Simulation summary

According to LDA on r2SCAN+rVV10 geometries, a substrate-free ZrO2 film with a thickness of 6 cation layers, cut parallel to the (001) plane of the polar Pca21 crystal (polar axis c, with 2 × (F⁻ added on the positive face and O replaced by F on the negative face) per 27 Å² cell, faces named by its polarization as cut) (remark: not checked against measurements; the film left that phase as it relaxed, and what it became depends on the search; rough, as the bare film leaves this phase) has an energy change from the bare film (per pair of charges put on the faces, taking up HF and giving off H2O, negative if favorable) of -3.419 eV.
According to r2SCAN+rVV10, a free-standing (111) film of 5 cation layers cut from rhombohedral (R3) HfO2 (indexed on a 5.1 × 5.1 × 5.1 Å cell, with 1 × (F⁻ added on the positive face and O replaced by F on the negative face) per 44 Å² cell) (remark: not checked against measurements; it may have no barrier to the lower form; rough, as the bare film leaves this phase; only metastable) has an energy change from the bare film (per pair of charges put on the faces, taking up HF and giving off H2O, negative if favorable) of -2.527 eV.
According to PBEsol on r2SCAN+rVV10 geometries, a substrate-free Hf0.5Zr0.5O2 film with a thickness of 8 cation layers, cut parallel to the (011) plane of the polar Pca21 crystal (polar axis c, Hf and Zr in alternate planes, with 1 × (Cl⁻ added on the positive face and H⁺ added on the negative face) per 37 Å² cell) (remark: not checked against measurements; rough, as the bare film leaves this phase) has an energy change from the bare film (per pair of charges put on the faces, taking up HCl, negative if favorable) of -1.229 eV.